Calculations on Ge1 Si7 (Cm) with DFT-PBEsol (remark: doubtful) yield a mean electron effective mass of 0.26 electron masses.

Calculations on AgAlSeS (I212121) with PBEsol+D3 (remark: doubtful: it includes the strain energy of another functional's geometry) yield a formation energy of -0.7 eV per atom.

Calculations on alpha-SnSe (Pnma) with GW (G0W0 from PBE) yield a calculated band gap of 0.8 eV. In the lab, it shows a band gap of 0.92 eV (single crystal, grown by chemical vapour transport).

Calculations on C2 N3 Nb3 Zr2 (R3m) (at 6 GPa) with DFT-PBEsol yield a density of states within about 0.2 eV of the Fermi level of 0.325 states/eV per atom.

Calculations on Ba4 Cd1 Sn2 Zn1 (R-3m) with DFT-PBE (remark: without LO-TO splitting) yield a highest zone-center phonon frequency of 92 cm⁻¹.

With r2SCAN+rVV10, we obtain for Co2 Mg1 O4 (Pmmn) ((100)-plane biaxial strain: -3.6%) a mean electron effective mass of 1.20 electron masses.

With PBE+U, we obtain for Eu1 Ge2 Ni4 (P42/mnm) a net magnetic moment of 1.0 μB per atom.

With PET-OMAD-S (machine-learned potential), we obtain for Ge3 O8 Si1 (P2/m) ((010)-plane biaxial strain: +1.6%) an energy relative to the unstrained cell of 5.352 meV/atom and a mean in-plane stress, positive in tension of 5.667 GPa.